Relaxed structures from a DFT study of interstitial N at the Si core of the Frank partial of vacancy type in SiC (P63mc)

They can include metastable forms and reference structures, such as a clean host or a free molecule. Learned potentials proposed many of the starting structures, and made any amorphous part.

The defect in the perfect supercell (C384NSi384, charge +2, net moment 1 μB), relaxed in r2SCAN:
769
Lattice="15.992 -20.1532 0 15.992 20.1532 0 0 0 12.3107" pbc="T T T"
C 17.768 -15.739 -0.001
Si 15.993 -15.11 -0.001
C 10.662 -13.224 0.001
C 15.992 -13.226 0
C 21.322 -13.227 -0.001
Si 14.215 -12.591 0
Si 19.546 -12.594 -0.001
C 14.215 -10.7 0
C 19.545 -10.701 0
Si 10.662 -10.075 -0.001
Si 15.992 -10.075 0
Si 21.321 -10.079 0
C 15.992 -8.188 0
C 21.322 -8.189 0.001
Si 12.439 -7.556 -0.001
Si 17.767 -7.557 0.001
Si 23.095 -7.561 0
C 12.438 -5.663 -0.001
C 17.768 -5.663 0.002
C 23.098 -5.663 0.003
Si 26.644 -5.055 0.005
Si 15.99 -5.039 0.001
Si 21.316 -5.04 0.003
C 15.991 -3.151 0.001
C 21.319 -3.151 0.004
C 26.687 -3.148 0.037
Si 14.213 -2.52 0
Si 19.538 -2.519 0.003
Si 24.856 -2.513 0.007
C 30.21 -0.657 0.001
C 14.214 -0.625 -0.001
C 19.543 -0.625 0.002
C 24.87 -0.621 0.006
Si 15.989 -0.002 0
Si 21.314 0.002 0.003
C 15.991 1.886 0
C 21.32 1.889 0.003
C 26.647 1.906 0.001
Si 17.766 2.517 0.001
Si 23.093 2.525 0.003
Si 28.427 2.528 0.001
C 17.769 4.412 -0.001
C 23.098 4.416 0.002
C 28.43 4.416 0.002
Si 21.32 5.039 0.001
Si 26.651 5.045 0.001
C 21.323 6.926 -0.001
Si 24.876 7.561 0
C 13.569 16.639 1.123
Si 15.105 -17.626 1.538
C 15.102 -15.738 1.538
Si 13.326 -15.107 1.54
Si 18.66 -15.111 1.537
C 13.327 -13.224 1.539
C 18.657 -13.225 1.538
Si 11.549 -12.591 1.539
Si 16.881 -12.593 1.538
C 11.55 -10.699 1.538
C 16.88 -10.7 1.539
C 22.21 -10.702 1.539
Si 7.998 -10.076 1.537
Si 13.327 -10.075 1.538
Si 18.656 -10.076 1.539
C 7.997 -8.188 1.536
C 13.327 -8.188 1.538
C 18.657 -8.188 1.539
C 23.987 -8.19 1.539
Si 9.775 -7.557 1.537
Si 15.103 -7.556 1.539
Si 20.431 -7.559 1.54
Si 25.759 -7.57 1.537
C 9.774 -5.663 1.537
C 15.103 -5.663 1.539
C 20.433 -5.663 1.542
C 25.764 -5.666 1.538
Si 8 -5.039 1.536
Si 13.326 -5.039 1.538
Si 18.653 -5.039 1.541
Si 23.976 -5.042 1.542
C 2.66 -3.151 1.534
C 7.997 -3.151 1.536
C 13.326 -3.151 1.538
C 18.655 -3.151 1.541
C 23.981 -3.148 1.549
Si 6.225 -2.519 1.535
Si 11.55 -2.52 1.537
Si 16.876 -2.52 1.54
Si 22.195 -2.516 1.543
C 0.886 -0.618 1.54
C 6.219 -0.625 1.535
C 11.549 -0.625 1.537
C 16.878 -0.625 1.539
C 22.206 -0.623 1.543
Si 2.676 0.006 1.536
Si 7.999 -0.001 1.536
Si 13.326 -0.003 1.538
Si 18.652 -0.001 1.541
Si 23.973 0.01 1.546
Si 29.312 -0.003 1.548
C 2.666 1.89 1.537
C 7.995 1.887 1.537
C 13.326 1.886 1.538
C 18.656 1.887 1.54
C 23.985 1.892 1.543
C 29.318 1.877 1.539
Si 4.447 2.522 1.536
Si 9.774 2.517 1.537
Si 15.102 2.516 1.538
Si 20.43 2.52 1.541
Si 25.754 2.535 1.543
C 4.442 4.415 1.537
C 9.772 4.412 1.537
C 15.103 4.411 1.537
C 20.434 4.414 1.54
C 25.763 4.421 1.541
Si 7.996 5.035 1.537
Si 13.326 5.031 1.537
Si 18.656 5.034 1.538
Si 23.984 5.044 1.541
C 7.995 6.924 1.538
C 13.326 6.922 1.536
C 18.658 6.924 1.537
C 23.988 6.929 1.539
Si 11.549 7.547 1.537
Si 16.882 7.547 1.536
Si 6.218 7.556 1.538
Si 22.211 7.558 1.538
C 11.549 9.447 1.536
C 16.883 9.445 1.534
C 22.212 9.452 1.536
Si 7.992 10.07 1.538
Si 13.327 10.053 1.534
Si 18.662 10.068 1.535
C 13.331 11.962 1.527
C 18.661 11.96 1.534
Si 15.139 12.526 1.528
Si 20.441 12.592 1.534
C 15.166 14.429 1.515
C 20.436 14.49 1.534
Si 13.364 14.795 1.466
Si 18.666 15.11 1.531
Si 16.89 17.649 1.528
Si 27.292 -2.389 1.623
C 27.498 -0.564 1.554
N 29.035 -2.773 2.015
C 15.997 -18.248 3.079
Si 17.778 -17.621 3.077
C 17.77 -15.734 3.077
Si 15.993 -15.109 3.078
C 10.661 -13.223 3.079
C 15.992 -13.225 3.077
C 21.322 -13.227 3.077
Si 14.215 -12.591 3.078
Si 19.546 -12.594 3.077
C 8.885 -10.699 3.076
C 14.215 -10.699 3.077
C 19.545 -10.7 3.078
Si 10.662 -10.075 3.077
Si 15.992 -10.075 3.078
Si 21.321 -10.079 3.078
C 10.662 -8.188 3.076
C 15.992 -8.188 3.078
C 21.322 -8.189 3.078
Si 7.111 -7.558 3.075
Si 12.439 -7.556 3.077
Si 17.767 -7.557 3.078
Si 23.095 -7.561 3.079
C 7.108 -5.663 3.074
C 12.439 -5.662 3.077
C 17.768 -5.663 3.079
C 23.099 -5.663 3.081
Si 5.336 -5.04 3.073
Si 10.663 -5.039 3.076
Si 15.99 -5.039 3.078
Si 21.315 -5.039 3.081
Si 26.639 -5.045 3.073
C 5.33 -3.151 3.072
C 10.662 -3.151 3.075
C 15.991 -3.151 3.078
C 21.317 -3.15 3.084
C 26.59 -3.145 3.135
Si 3.561 -2.517 3.07
Si 8.887 -2.519 3.074
Si 14.214 -2.52 3.077
Si 19.537 -2.519 3.081
Si 24.811 -2.509 3.114
C 3.554 -0.624 3.074
C 8.884 -0.625 3.075
C 14.214 -0.625 3.077
C 19.542 -0.625 3.08
C 24.86 -0.617 3.092
C 30.219 -0.562 3.119
Si 0.027 0.037 3.085
Si 5.337 0.002 3.074
Si 10.662 -0.002 3.076
Si 15.99 -0.002 3.078
Si 21.313 0.003 3.083
Si 26.62 0.044 3.113
C 5.33 1.888 3.075
C 10.661 1.887 3.076
C 15.991 1.886 3.078
C 21.32 1.889 3.081
C 26.645 1.91 3.089
Si 7.11 2.519 3.076
Si 12.438 2.516 3.076
Si 17.766 2.517 3.079
Si 23.092 2.525 3.083
Si 28.426 2.531 3.082
C 7.107 4.413 3.076
C 12.437 4.411 3.076
C 17.768 4.412 3.077
C 23.099 4.417 3.08
C 28.43 4.418 3.078
Si 5.332 5.039 3.076
Si 10.661 5.033 3.076
Si 15.991 5.032 3.076
Si 21.32 5.039 3.079
Si 26.651 5.046 3.08
C 10.66 6.924 3.075
C 15.992 6.923 3.075
C 21.323 6.927 3.077
Si 14.215 7.546 3.075
Si 8.883 7.552 3.076
Si 19.547 7.554 3.076
Si 24.876 7.561 3.078
C 14.216 9.446 3.073
C 19.547 9.45 3.074
C 8.883 9.45 3.076
Si 10.658 10.064 3.076
Si 15.998 10.053 3.076
Si 21.326 10.074 3.074
C 16 11.947 3.079
C 10.659 11.961 3.075
C 21.324 11.964 3.073
Si 12.431 12.566 3.082
Si 17.777 12.588 3.072
C 12.447 14.496 3.053
C 17.766 14.493 3.069
Si 15.994 15.098 3.076
C 15.946 17.006 3.053
Si 14.268 17.767 3.319
Si 15.106 -17.618 4.622
C 15.103 -15.732 4.618
Si 13.326 -15.107 4.619
Si 18.66 -15.11 4.617
C 13.326 -13.223 4.617
C 18.657 -13.225 4.616
Si 11.549 -12.59 4.617
Si 16.881 -12.592 4.617
C 11.55 -10.699 4.616
C 16.88 -10.7 4.616
C 22.211 -10.701 4.616
Si 7.998 -10.076 4.614
Si 13.327 -10.074 4.616
Si 18.656 -10.076 4.617
C 7.997 -8.188 4.613
C 13.327 -8.188 4.616
C 18.657 -8.188 4.617
C 23.987 -8.189 4.616
Si 9.775 -7.557 4.614
Si 15.103 -7.556 4.617
Si 20.431 -7.558 4.618
Si 25.759 -7.564 4.618
C 9.774 -5.662 4.614
C 15.104 -5.663 4.617
C 20.433 -5.663 4.62
C 25.767 -5.662 4.615
Si 8 -5.039 4.613
Si 13.327 -5.039 4.616
Si 18.653 -5.039 4.619
Si 23.978 -5.043 4.622
C 2.66 -3.152 4.604
C 7.997 -3.15 4.612
C 13.327 -3.151 4.616
C 18.655 -3.151 4.62
C 23.963 -3.152 4.642
Si 6.224 -2.518 4.611
Si 11.551 -2.52 4.614
Si 16.876 -2.52 4.618
Si 22.187 -2.517 4.63
C 0.89 -0.621 4.617
C 6.22 -0.624 4.612
C 11.549 -0.625 4.614
C 16.878 -0.625 4.617
C 22.202 -0.623 4.624
C 27.536 -0.609 4.628
Si 2.676 0.006 4.615
Si 7.999 -0.001 4.613
Si 13.326 -0.003 4.615
Si 18.652 -0.001 4.619
Si 23.969 0.01 4.632
C 2.666 1.891 4.615
C 7.996 1.887 4.614
C 13.326 1.886 4.615
C 18.655 1.887 4.618
C 23.983 1.894 4.624
C 29.314 1.911 4.628
Si 4.447 2.522 4.615
Si 9.774 2.517 4.615
Si 15.102 2.516 4.616
Si 20.429 2.52 4.62
Si 25.754 2.537 4.63
C 4.442 4.415 4.615
C 9.772 4.412 4.614
C 15.103 4.411 4.615
C 20.434 4.414 4.617
C 25.762 4.423 4.622
Si 7.996 5.036 4.615
Si 13.326 5.032 4.614
Si 18.656 5.034 4.616
Si 23.983 5.045 4.619
C 7.995 6.926 4.615
C 13.326 6.923 4.613
C 18.658 6.924 4.614
C 23.987 6.93 4.617
Si 11.549 7.55 4.614
Si 16.882 7.548 4.615
Si 6.218 7.556 4.616
Si 22.21 7.559 4.615
C 11.55 9.449 4.614
C 16.884 9.445 4.614
C 22.212 9.453 4.613
Si 7.993 10.072 4.616
Si 13.327 10.062 4.613
Si 18.661 10.07 4.612
C 13.328 11.96 4.611
C 18.66 11.963 4.611
Si 15.107 12.581 4.612
Si 20.44 12.593 4.612
C 15.103 14.486 4.606
C 20.434 14.49 4.61
Si 13.335 15.107 4.613
Si 18.663 15.11 4.61
Si 16.891 17.641 4.619
C 29.3 -3.146 4.681
Si 27.512 -2.498 4.661
Si 29.303 0.045 4.655
Si 5.336 -5.04 6.149
C 5.331 -3.151 6.147
Si 3.561 -2.517 6.147
C 14.217 9.447 6.149
C 15.994 11.96 6.147
Si 12.435 12.586 6.149
Si 17.774 12.59 6.149
C 12.436 14.488 6.138
C 17.77 14.489 6.147
Si 15.999 15.109 6.149
C 15.991 17.004 6.149
Si 15.997 -20.142 6.16
C 15.992 -18.261 6.156
Si 17.773 -17.627 6.155
C 17.769 -15.737 6.154
Si 15.994 -15.108 6.157
C 10.661 -13.221 6.157
C 15.992 -13.224 6.156
C 21.322 -13.226 6.154
Si 14.215 -12.591 6.156
Si 19.546 -12.594 6.155
C 8.885 -10.699 6.154
C 14.215 -10.699 6.155
C 19.545 -10.7 6.155
Si 10.662 -10.074 6.154
Si 15.992 -10.075 6.155
Si 21.321 -10.079 6.155
C 10.662 -8.187 6.154
C 15.992 -8.188 6.155
C 21.322 -8.189 6.156
Si 7.112 -7.558 6.152
Si 12.439 -7.556 6.154
Si 17.767 -7.557 6.156
Si 23.095 -7.561 6.157
C 7.109 -5.663 6.151
C 12.439 -5.663 6.154
C 17.768 -5.663 6.157
C 23.098 -5.665 6.16
Si 10.664 -5.039 6.153
Si 15.99 -5.039 6.156
Si 21.316 -5.04 6.16
Si 26.647 -5.042 6.158
C 10.662 -3.151 6.153
C 15.991 -3.151 6.157
C 21.313 -3.151 6.166
C 26.639 -3.149 6.178
Si 8.888 -2.519 6.151
Si 14.214 -2.52 6.155
Si 19.535 -2.519 6.161
Si 24.857 -2.514 6.174
C 3.556 -0.624 6.151
C 8.885 -0.625 6.152
C 14.214 -0.625 6.155
C 19.541 -0.625 6.159
C 24.87 -0.621 6.164
C 30.206 -0.617 6.169
Si 5.337 0.001 6.152
Si 10.663 -0.002 6.153
Si 15.989 -0.002 6.156
Si 21.312 0.003 6.162
Si 26.639 0.014 6.173
C 5.331 1.888 6.153
C 10.661 1.887 6.153
C 15.991 1.886 6.155
C 21.319 1.889 6.159
C 26.649 1.896 6.163
Si 7.11 2.519 6.153
Si 12.438 2.516 6.154
Si 17.766 2.517 6.156
Si 23.091 2.526 6.162
Si 28.422 2.539 6.167
C 7.107 4.413 6.154
C 12.437 4.411 6.153
C 17.768 4.412 6.155
C 23.098 4.417 6.158
C 28.427 4.424 6.16
Si 5.332 5.039 6.154
Si 10.661 5.033 6.153
Si 15.991 5.032 6.154
Si 21.32 5.039 6.156
Si 26.65 5.049 6.16
C 10.66 6.924 6.153
C 15.992 6.922 6.152
C 21.323 6.927 6.154
Si 14.216 7.549 6.152
Si 8.883 7.553 6.154
Si 19.547 7.554 6.153
Si 24.875 7.562 6.155
C 8.884 9.451 6.154
C 19.548 9.451 6.151
Si 10.659 10.068 6.153
Si 15.995 10.066 6.15
Si 21.326 10.074 6.152
C 10.66 11.963 6.153
C 21.325 11.964 6.15
Si 14.22 17.645 6.2
Si 15.104 -17.625 7.695
C 15.103 -15.736 7.695
Si 13.327 -15.106 7.697
Si 18.659 -15.112 7.693
C 13.327 -13.223 7.696
C 18.657 -13.226 7.694
Si 11.55 -12.59 7.695
Si 16.881 -12.592 7.695
C 11.55 -10.698 7.694
C 16.88 -10.7 7.694
C 22.21 -10.702 7.694
Si 7.998 -10.076 7.692
Si 13.327 -10.074 7.694
Si 18.656 -10.077 7.694
C 7.998 -8.188 7.691
C 13.327 -8.187 7.694
C 18.657 -8.188 7.695
C 23.987 -8.19 7.694
Si 9.776 -7.557 7.692
Si 15.103 -7.556 7.694
Si 20.431 -7.559 7.695
Si 25.76 -7.563 7.692
C 9.775 -5.663 7.691
C 15.103 -5.663 7.695
C 20.433 -5.664 7.698
C 25.763 -5.664 7.695
Si 8.001 -5.039 7.689
Si 13.326 -5.039 7.694
Si 18.653 -5.04 7.697
Si 23.981 -5.041 7.699
C 2.673 -3.152 7.684
C 7.999 -3.151 7.689
C 13.326 -3.151 7.693
C 18.654 -3.151 7.699
C 23.982 -3.151 7.708
C 29.309 -3.158 7.694
Si 6.228 -2.518 7.686
Si 11.55 -2.52 7.692
Si 16.876 -2.52 7.696
Si 22.201 -2.518 7.703
Si 27.531 -2.513 7.71
C 0.891 -0.624 7.691
C 6.221 -0.625 7.69
C 11.549 -0.625 7.692
C 16.878 -0.626 7.695
C 22.207 -0.624 7.7
C 27.539 -0.621 7.704
Si 2.673 0.005 7.69
Si 8 -0.001 7.691
Si 13.326 -0.003 7.693
Si 18.651 -0.001 7.697
Si 23.977 0.006 7.702
Si 29.312 0.015 7.704
C 2.666 1.889 7.692
C 7.996 1.887 7.692
C 13.325 1.886 7.693
C 18.655 1.887 7.696
C 23.984 1.891 7.7
C 29.316 1.895 7.699
Si 4.446 2.522 7.692
Si 9.774 2.517 7.692
Si 15.102 2.515 7.693
Si 20.429 2.52 7.697
Si 25.757 2.529 7.701
C 4.442 4.415 7.693
C 9.772 4.412 7.692
C 15.102 4.411 7.692
C 20.433 4.414 7.695
C 25.763 4.419 7.698
Si 7.996 5.036 7.692
Si 13.326 5.031 7.691
Si 18.656 5.035 7.694
Si 23.985 5.043 7.697
C 7.995 6.925 7.692
C 13.326 6.922 7.69
C 18.658 6.924 7.691
C 23.988 6.929 7.694
Si 6.218 7.556 7.693
Si 11.549 7.55 7.691
Si 16.882 7.55 7.69
Si 22.211 7.558 7.693
C 11.55 9.449 7.691
C 16.883 9.448 7.687
C 22.213 9.452 7.691
Si 7.993 10.072 7.693
Si 13.327 10.064 7.687
Si 18.661 10.07 7.688
C 13.329 11.958 7.683
C 18.66 11.962 7.686
Si 15.106 12.585 7.684
Si 20.44 12.593 7.688
C 15.104 14.487 7.682
C 20.438 14.489 7.687
Si 13.328 15.102 7.678
Si 18.668 15.111 7.684
Si 16.898 17.637 7.681
C 15.992 -18.264 9.232
Si 17.773 -17.629 9.231
C 17.769 -15.738 9.232
Si 15.993 -15.11 9.233
C 10.661 -13.223 9.234
C 15.992 -13.225 9.233
C 21.322 -13.227 9.232
Si 14.216 -12.591 9.234
Si 19.546 -12.595 9.232
C 8.885 -10.699 9.231
C 14.215 -10.699 9.233
C 19.545 -10.701 9.233
Si 10.662 -10.075 9.232
Si 15.992 -10.075 9.233
Si 21.321 -10.079 9.232
C 10.662 -8.188 9.231
C 15.992 -8.188 9.233
C 21.322 -8.189 9.234
Si 7.113 -7.559 9.229
Si 12.439 -7.556 9.232
Si 17.767 -7.557 9.234
Si 23.095 -7.561 9.233
C 7.112 -5.664 9.228
C 12.439 -5.662 9.232
C 17.768 -5.663 9.235
C 23.099 -5.664 9.237
Si 5.342 -5.041 9.225
Si 10.663 -5.039 9.231
Si 15.99 -5.039 9.234
Si 21.317 -5.04 9.237
Si 26.649 -5.044 9.232
C 5.341 -3.152 9.224
C 10.661 -3.151 9.231
C 15.99 -3.151 9.234
C 21.321 -3.151 9.241
Si 3.577 -2.517 9.216
Si 8.887 -2.519 9.229
Si 14.213 -2.52 9.233
Si 19.54 -2.519 9.238
Si 24.869 -2.516 9.242
C 3.558 -0.624 9.227
C 8.884 -0.625 9.23
C 14.214 -0.625 9.232
C 19.543 -0.625 9.236
C 24.874 -0.623 9.241
C 30.209 -0.625 9.235
Si 0.007 0.008 9.228
Si 5.338 0.002 9.229
Si 10.662 -0.002 9.231
Si 15.989 -0.002 9.233
Si 21.314 0.001 9.237
Si 26.643 0.01 9.237
C 5.331 1.888 9.23
C 10.661 1.887 9.231
C 15.991 1.886 9.233
C 21.32 1.888 9.236
C 26.651 1.892 9.239
Si 7.11 2.519 9.231
Si 12.438 2.516 9.231
Si 17.766 2.517 9.234
Si 23.092 2.524 9.237
Si 28.426 2.528 9.237
C 7.107 4.413 9.231
C 12.437 4.411 9.231
C 17.768 4.412 9.232
C 23.098 4.416 9.235
C 28.429 4.417 9.236
Si 5.332 5.038 9.231
Si 10.661 5.032 9.23
Si 15.991 5.031 9.231
Si 21.32 5.039 9.234
Si 26.651 5.046 9.235
C 10.66 6.923 9.23
C 15.993 6.921 9.229
C 21.323 6.926 9.232
Si 14.216 7.546 9.227
Si 8.883 7.552 9.231
Si 19.547 7.553 9.23
Si 24.876 7.561 9.233
C 8.883 9.449 9.232
C 14.219 9.443 9.223
C 19.548 9.449 9.227
Si 10.658 10.066 9.229
Si 15.996 10.063 9.224
Si 21.326 10.073 9.229
C 10.659 11.96 9.23
C 15.997 11.957 9.221
C 21.326 11.963 9.226
Si 12.434 12.577 9.216
Si 17.777 12.587 9.223
C 12.435 14.476 9.208
C 17.775 14.486 9.223
Si 16.005 15.105 9.213
C 16.002 17 9.216
Si 14.23 17.64 9.185
C 26.652 -3.151 9.252
C 29.315 -3.174 10.701
Si 13.335 15.078 10.724
Si 16.939 17.638 10.724
Si 15.106 -17.627 10.77
C 15.103 -15.738 10.772
Si 13.327 -15.109 10.773
Si 18.659 -15.113 10.771
C 13.327 -13.225 10.773
C 18.657 -13.226 10.771
Si 11.55 -12.591 10.772
Si 16.881 -12.593 10.772
C 11.55 -10.699 10.771
C 16.88 -10.7 10.772
C 22.21 -10.702 10.771
Si 7.998 -10.076 10.77
Si 13.327 -10.074 10.772
Si 18.656 -10.077 10.772
C 7.997 -8.188 10.769
C 13.327 -8.188 10.771
C 18.657 -8.189 10.773
C 23.986 -8.19 10.771
Si 9.775 -7.557 10.77
Si 15.103 -7.557 10.772
Si 20.431 -7.559 10.773
Si 25.758 -7.566 10.767
C 9.774 -5.663 10.77
C 15.103 -5.663 10.772
C 20.433 -5.663 10.775
C 25.766 -5.661 10.775
Si 8 -5.04 10.768
Si 13.326 -5.039 10.771
Si 18.653 -5.04 10.774
Si 23.981 -5.043 10.775
C 2.695 -3.157 10.754
C 7.998 -3.151 10.769
C 13.326 -3.151 10.771
C 18.655 -3.151 10.775
C 23.992 -3.152 10.782
Si 6.226 -2.519 10.767
Si 11.55 -2.52 10.77
Si 16.876 -2.52 10.773
Si 22.203 -2.517 10.779
Si 27.542 -2.503 10.776
C 0.895 -0.626 10.766
C 6.22 -0.625 10.768
C 11.549 -0.625 10.77
C 16.878 -0.625 10.773
C 22.207 -0.624 10.776
C 27.54 -0.617 10.783
Si 2.678 0.006 10.766
Si 7.999 -0.001 10.769
Si 13.326 -0.003 10.771
Si 18.652 -0.001 10.774
Si 23.975 0.006 10.774
Si 29.312 0.011 10.767
C 2.666 1.889 10.77
C 7.996 1.887 10.77
C 13.326 1.886 10.771
C 18.655 1.887 10.773
C 23.985 1.891 10.776
C 29.32 1.888 10.777
Si 4.447 2.522 10.769
Si 9.774 2.517 10.77
Si 15.102 2.515 10.771
Si 20.43 2.52 10.774
Si 25.756 2.534 10.771
C 4.442 4.414 10.77
C 9.772 4.412 10.77
C 15.103 4.411 10.77
C 20.434 4.413 10.773
C 25.762 4.421 10.773
Si 7.996 5.035 10.77
Si 13.326 5.031 10.769
Si 18.656 5.034 10.771
Si 23.984 5.044 10.773
C 7.995 6.924 10.77
C 13.327 6.922 10.768
C 18.659 6.923 10.769
C 23.988 6.929 10.772
Si 11.549 7.547 10.768
Si 16.883 7.547 10.766
Si 6.218 7.556 10.771
Si 22.211 7.558 10.771
C 11.549 9.445 10.768
C 16.885 9.443 10.762
C 22.212 9.452 10.769
Si 13.329 10.05 10.76
Si 7.992 10.07 10.77
Si 18.663 10.067 10.764
C 13.333 11.943 10.751
C 18.664 11.958 10.761
Si 15.111 12.572 10.756
Si 20.444 12.59 10.764
C 15.11 14.477 10.755
C 20.445 14.486 10.763
Si 18.679 15.105 10.755
Si 14.37 17.652 12.061
C 12.42 14.428 12.244
C 15.99 -18.266 12.309
Si 17.774 -17.629 12.309
C 8.885 -10.7 12.309
C 10.662 -8.188 12.309
Si 7.112 -7.558 12.307
C 7.11 -5.663 12.307
Si 5.338 -5.041 12.305
Si 10.663 -5.039 12.309
C 5.333 -3.152 12.307
C 10.662 -3.151 12.309
Si 3.565 -2.518 12.304
Si 8.887 -2.519 12.308
C 3.554 -0.625 12.307
C 8.884 -0.625 12.308
Si 0.016 0.01 12.308
Si 5.337 0.001 12.307
Si 10.662 -0.002 12.309
Si 26.628 0.036 12.299
C 5.331 1.888 12.308
C 10.661 1.887 12.309
Si 7.11 2.519 12.308
Si 12.438 2.516 12.309
C 7.107 4.413 12.309
C 12.437 4.411 12.309
Si 5.332 5.038 12.309
Si 10.661 5.032 12.309
Si 15.991 5.031 12.309
C 10.66 6.923 12.308
C 15.993 6.922 12.307
Si 8.881 7.55 12.309
Si 14.216 7.545 12.307
Si 19.547 7.553 12.308
C 8.88 9.446 12.309
C 14.217 9.444 12.304
C 19.547 9.45 12.306
Si 10.654 10.054 12.306
Si 15.999 10.051 12.3
Si 21.326 10.074 12.307
C 10.651 11.947 12.306
C 16.005 11.944 12.292
C 21.325 11.963 12.306
Si 12.424 12.525 12.275
Si 17.787 12.579 12.299
C 17.791 14.477 12.294
Si 16.033 15.079 12.275
C 16.07 16.979 12.267
